Q: What does r²SCAN give for the (110) surface of Zn3MoN4 (Pmn21)?
A: The surface formation energy is 1.0 J/m2.

Task: estimate the r²SCAN+rVV10 result for monoclinic V7Te10(401) (C2/m).
Answer: surface formation energy 0.8 J/m2